Task: estimate the r2SCAN meta-GGA result for Ag<sub>2</sub>AsAuS<sub>4</sub> (space group I-4).
Answer: electron occupation of the 4p subshell per arsenic atom 2.7, electron occupation of the 3p subshell per sulfur atom 4.7 and occupied S 3p band centre relative to the VBM -3.61 eV

Task: estimate the r2SCAN+rVV10 result for Ag3Sc3TiTe8 (space group R-3m).
Answer: electron occupation of the 5s subshell per tellurium atom 1.8, normalized first moment of the occupied Te 5s projected density of states about E<sub>F</sub> -11.35 eV, electron occupation of the 5p subshell per tellurium atom 4.7 and normalized first moment of the occupied Te 5p projected density of states about E<sub>F</sub> -2.92 eV

Q: What does r2SCAN+U give for FeGaO<sub>6</sub>Te (space group P-31c)?
A: The electron occupation of the 3d subshell per iron atom is 5.6, the occupied Fe 3d band centre relative to the VBM is -5.94 eV, the electron occupation of the 4s subshell per gallium atom is 0.5, the occupied Ga 4s band centre relative to the VBM is -5.86 eV, the electron occupation of the 4p subshell per gallium atom is 0.7 and the occupied Ga 4p band centre relative to the VBM is -3.85 eV.

Task: estimate the r2SCAN+rVV10 result for C18H16MnN5O4 (space group P-1).
Answer: electron occupation of the 3d subshell per manganese atom 5.0, occupied Mn 3d band centre relative to the VBM -3.24 eV, electron occupation of the 2p subshell per carbon atom 2.7, occupied C 2p band centre relative to the VBM -5.80 eV, electron occupation of the 2p subshell per oxygen atom 4.4 and occupied O 2p band centre relative to the VBM -5.13 eV